Computed values

Within PBEsol on r2SCAN geometries, vacancy-assisted In migration in TiTaN2 (I41/amd, No. 141) (ordered alloy, substitutional on the N site, paired with a N vacancy) (remark: the same calculation in r2SCAN missed its lab check) is found to have a diffusion activation energy at constant vacancy concentration of 1.28 eV.
substitutional Si on an Hf site near the amorphous HfO2/amorphous InGaZn4O7 interface (1.0 Å deep in the a-HfO2 layer measured from interface 1, bonded to 7 O) was studied in HISS (remark: one site in one model; shallow levels aren't counted; includes a wider rearrangement of the stack), where its stable defect charge from VBM to CBM of amorphous InGaZn4O7 equals 0.00 e.